| crystal | space group | system | method | remark | result | experiment |
|---|---|---|---|---|---|---|
| TaSnTiS6 | P3m1, trigonal | +1% biaxial strain parallel to (0001) | LDA (VWN) | - | density of states within about 0.2 eV of the Fermi level 0.309 states/eV per atom | - |
| NiCoFe2 | P4/mmm, tetragonal | - | DFT (PBE) | doubtful | lattice constant c 5.463 Å | - |
| Mn3ZnTe4 | P-43m | - | PET-OMat-S (machine-learned potential) | - | volume 31.6 Å³ per atom | - |
| YCo4Si | P-6m2 | - | DFT (PBE) | - | energy of formation -0.36 eV per atom | - |
| In2CS | P3m1, trigonal | - | PBE+D3(BJ) | - | energy of formation 0.20 eV per atom | - |
| H2MnFeO4 | Pmc2_1, orthorhombic | - | HSE06 hybrid DFT | - | largest spin moment on one atom 4.171 μB | - |
| AlBAs2 | I2_12_12_1, orthorhombic | under uniaxial strain of -1% in the [001] direction | LAK | - | hole mass (harmonic mean over directions) 0.294 m_e | - |
| δ-hafnium mononitride | - | +2.25% (001) biaxial strain, out-of-plane dimension fixed | DFT (PBE) | - | mean distance to the nearest neighbour 2.274 Å; shortest distance from N to its first shell of neighbours 2.274 Å; longest distance from N to its first shell of neighbours 2.325 Å | - |
| MnHfSr2O6 | P4/mmm, tetragonal | Pmmm initial structure | AM05 | doubtful | density of states within about 0.2 eV of the Fermi level 0.198 states/eV per atom; spin polarisation near the Fermi level 95.53 % | - |
| β-Ge3N4 | P63/m | - | LAK | - | computed smallest direct gap 2.574 eV | - |
| NiSrBaAsO6 | F-43m, cubic | under uniaxial strain of +3% in the [001] direction, other dimensions fixed | DFT (PBEsol) | - | energy relative to the unstrained cell 7.001 meV/atom; uniaxial stress, positive in tension 6.039 GPa | - |
| zinc-blende InP | F-43m | -1.5% uniaxial strain along [110], other dimensions held | PBE0 | - | computed band gap 2.03 eV | unstrained InP (zinc blende, F-43m): band gap = 1.34 eV (300 K) |
| FeLuB3C | Pbam, orthorhombic | - | DFT (PBE) | - | largest spin moment on one atom 0.000 μB | - |
| ordered Ba0.25Ca0.75O | C2/m, monoclinic | -2.25% (010) biaxial strain, out-of-plane dimension fixed | PBE+D3(BJ) | - | energy relative to the unstrained cell 11.42 meV/atom; mean in-plane stress, positive in tension -5.390 GPa | - |
| A15 triniobium aluminide | - | -1% biaxial strain parallel to (001) | CHGNet 0.3.0 (machine-learned potential) | - | energy relative to the unstrained cell 3.198 meV/atom; mean in-plane stress, positive in tension -2.950 GPa | - |
| Sc2YLaO6 | P-3m1, trigonal | sheared by +1.8% between the [11-20] and [0001] axes | DFT (PBEsol) | - | mean electron mass 0.94 electron masses | - |